Computed values

| Compound | Symmetry | System | Theory | Result |
|---|---|---|---|---|
| Hf$_2$CSb$_2$ | P$\bar{3}$m1 | - | r2SCAN+rVV10 | formation energy -0.69 eV/atom |
| Zn$_2$SrAs$_2$ | P$\bar{3}$m1 | temperature: 300, grain: 50 | Boltzmann equation in PET-MAD, on a structure that the potential relaxed and DFT didn't | mean LTC in 50 nm grains at 300 K from Boltzmann transport calculations using a machine-learned force field 2.6 W m⁻¹ K⁻¹ |
| Te$_2$Cl (ditellurium chloride) | Cmcm | - | r2SCAN+D4 | formation energy -0.30 eV/atom |
| Ni$_2$MgAs$_2$ | I4/mmm | - | r2SCAN | calculated band gap 0.00 eV |
| Ti$_2$HgSrO$_6$ | P4$_2$/nmc | - | r2SCAN | formation energy -2.77 eV/atom |
| K2AgSbS3 | P213 | - | r2SCAN | net spin moment 0.00 Bohr magnetons per atom |
| CaSiP$_2$ | P2$_1$2$_1$2$_1$ | - | r2SCAN, Reuss's bound at 300 K | r2SCAN Reuss-averaged bulk modulus at 300 K 57.6 GPa |
| CoScB$_2$O$_6$ | R$\bar{3}$ | - | r2SCAN+rVV10 | calculated density 4.17 g/cm³; formation energy ΔE$_{cp}$ relative to the most competing phases 47 meV per atom; cohesive energy 6.51 eV/atom |
| Li$_5$Si$_2$ | R$\bar{3}$m | - | r2SCAN | ω$_{log}$ (r2SCAN) 25.4 meV; r2SCAN-calculated λ × mean-squared phonon energy 265 meV² |
| wolframite-type MgMoO4 | P2/c | - | r2SCAN | calculated Kane energy E$_P$ of the lowest direct interband transition 0.89 eV |
| Zn$_2$MgY$_2$ | P4/mbm | - | r2SCAN | net spin moment 0.00 Bohr magnetons per atom |
| Ga$_2$RhY | Cmcm | - | PET-OMAD, Reuss's bound at 300 K, on a structure that the potential relaxed and DFT didn't | MLFF Reuss bound on the bulk modulus at T = 300 K 92.1 GPa |